DFT results

[DFT-PBEsol] tetragonal Th2Ge (space group I4/mcm, #140), (101) face, 11.6 Å thin film: density of states within about 0.2 eV of the Fermi level = 1.038 states/eV per atom